Formula; Space group; Case; Theory; Result
BeSnSi2P4; I-4; at 4 GPa; GGA-PBE; density of states N(E) averaged over approximately E_F ± 0.2 eV 0.410 states/eV per atom
MoReTe4; P-6m2, hexagonal; -; PBE+D3(BJ); "density of states N(E) averaged over approximately E_F ± 0.2 eV 0.564 states/eV per atom; spin polarization near E_F 24.34 %; largest local magnetic moment (spin contribution) 0.491 μB"
WGeSi; I4mm, tetragonal; -1% equibiaxial strain in (001); GGA-PBE; "density of states N(E) averaged over approximately E_F ± 0.2 eV 0.190 states/eV per atom; mean Fermi speed 4.838 10⁵ m/s; elastic strain energy 4.348 meV per atom; average of the two in-plane principal stresses (tension taken as positive) -4.663 GPa"
CoPtAl5; Cm, monoclinic; lattice fixed to that of CoNiAl5; r²SCAN; density of states N(E) averaged over approximately E_F ± 0.2 eV 0.335 states/eV per atom